[HSE06] m-zirconia, Al dopant on a Zr site (AlZr), charge 0, spin 1/2, about C1 symmetry, nucleus: O with 3 Zr at 2.03 to 2.18 Å, 2.98 Å from the atom with the most spin (remark: a lower, rearranged state exists): principal component of A(¹⁷O) with the smallest absolute value = 0.17 MHz, principal component of A(¹⁷O) with the second-largest magnitude = 0.43 MHz, principal component of A(¹⁷O) with the largest absolute value = -10.3 MHz, core-polarization contribution to the ¹⁷O isotropic hyperfine coupling constant = 2.84 MHz
[HSE06] O interstitial in amorphous In-Ga-Zn-O (In:Ga:Zn = 10:1:1), mean of the values at the individual sites (remark: a learned potential made the glass; not checked against measurements, and a related check on crystals missed): (0/2−) level relative to the valence band maximum = 1.48 eV